DFT results

* YMn2Si2 [I4/mmm], Ga atom occupying a Si lattice site (Ga_Si), 5.56% Ga: PBEsol (remark: doubtful: differences from other cells or methods may come from unequal k-meshes, smearings or other settings) net spin moment of the cell 31.35 μB, largest spin moment on one atom 1.921 μB
* chalcopyrite ZnSnP2 [I-42d], Hf substituting for Zn, 1 in 8: LDA (remark: doubtful: the moment doesn't fit the electron count, so bands are partly filled on this k-mesh) net spin moment of the cell 0.513 μB, largest spin moment on one atom 0.173 μB
* Rb3NaW2O8 [P-3m1], H substituting for O (2-fold site), 1 in 16: r2SCAN net spin moment of the cell 1 μB
* RhCuSe4 [P2/m], Mn atom occupying a Cu lattice site (Mn_Cu), 1 in 4: HISS net spin moment of the cell 2.365 μB, largest spin moment on one atom 4.019 μB
* ordered Ga0.875Al0.125Te0.125Se0.875 [P3m1], neutral Ga vacancy defect (v_Ga) (site 4 of 7), 48-atom cell: r²SCAN+D4 (remark: doubtful) net spin moment of the cell 0.125 μB, largest spin moment on one atom 0.020 μB
* K2SrThS4 [P2/m], neutral K vacancy (site 1 of 2), 48-atom cell: LDA (remark: doubtful) net spin moment of the cell 0.346 μB, largest spin moment on one atom 0.059 μB
* YInAlN3 [P21], Ca atom occupying an Y lattice site (Ca_Y), 1 in 6: PBEsol net spin moment of the cell 0.985 μB, largest spin moment on one atom 0.201 μB
* YSbS3 [P21/m], Si atom occupying a Sb lattice site (Si_Sb), 1 in 6: PBEsol net spin moment of the cell 1 μB, largest spin moment on one atom 0.209 μB